* Y₃CuGa₂Al₃ (space group No. 189): MS0 density of states within about 0.2 eV of the Fermi level 0.404 states/eV per atom
* Ti3Ru (space group Immm): SCAN+rVV10 density of states within about 0.2 eV of the Fermi level 1.015 states/eV per atom, mean Fermi velocity 2.775 10⁵ m/s
* Ta2Si3C5 (space group P3m1), -2.25% uniaxial strain along [0001], other dimensions held: MS-B86bl density of states within about 0.2 eV of the Fermi level 0.277 states/eV per atom, energy relative to the unstrained cell 7.708 meV/atom, uniaxial stress, positive in tension -9.280 GPa
* TiZn (space group No. 129): DFT-HSE06 (remark: doubtful) density of states within about 0.2 eV of the Fermi level 0.667 states/eV per atom, mean Fermi velocity 3.333 10⁵ m/s
* HfNb₂WN₄ (space group No. 25): DFT-HSE06 density of states within about 0.2 eV of the Fermi level 0.087 states/eV per atom
* Lu₂SbTe (space group No. 123): WC density of states within about 0.2 eV of the Fermi level 0.352 states/eV per atom, mean Fermi velocity 7.635 10⁵ m/s
* ZrTiNi6 (space group Cmmm): DFT-HSE06 density of states within about 0.2 eV of the Fermi level 0.355 states/eV per atom
* Ba2SbZnN (space group P4/mmm): DFT-r2SCAN (remark: doubtful) density of states within about 0.2 eV of the Fermi level 0.574 states/eV per atom